First-principles data

MgZnSe2 in P-4m2, Sb on Mg's site, an ordered alloy by r2SCAN+rVV10 → minimum Sb–Se interatomic distance in charge state +3 2.53 Å, Sb off-site displacement, q = +3 0.01 Å, minimum Sb–Se interatomic distance in charge state +1 2.76 Å, Sb off-site displacement, q = +1 0.03 Å, minimum Sb–Se interatomic distance in charge state 0 2.73 Å, Sb off-site displacement, q = 0 0.80 Å